Simulation summary

Within PBE, the (10-10) surface of hexagonal diamond Si (space group P63/mmc) (13.3 Å film, hydrogen-capped) is found to have a film thickness t between the outermost non-hydrogen atom centers of 11.05 Å and a smallest separation between two non-hydrogen atoms of 2.355 Å.
Within PBE, the 4H-germanium(0001) surface (space group P63/mmc) (slab thickness 6.7 Å, H-passivated) is found to have a film thickness t between the outermost non-hydrogen atom centers of 4.039 Å and a smallest separation between two non-hydrogen atoms of 2.470 Å.
Within PBEsol, the ordered Si0.5Ge0.5(001) surface (space group Pmma) (slab thickness 11.1 Å, H-passivated) is found to have a film thickness t between the outermost non-hydrogen atom centers of 9.578 Å and a smallest separation between two non-hydrogen atoms of 2.368 Å.